Formula	Space group	System	Functional	²⁷Al quadrupolar coupling constant [MHz]	Integrated spin magnetization in the atom's Voronoi volume [electrons]
wurtzite AlN	P63mc	Ge on Al's site next to a vacancy of Al, charge -1, spin 1/2, about Cs symmetry, nucleus: Al with 4 N at 1.87 to 1.93 Å, 1.87 Å from the atom with the most spin, mean of 2 alike	PBEsol on HSE06 geometries	6.57	-0.001